HgTaS$_{2}$ (space group Pbcm, #57), wavelength: 835, thickness: 10 by r2SCAN meta-GGA => difference in reflectivity between polarization directions at a wavelength of 835 nm 65 points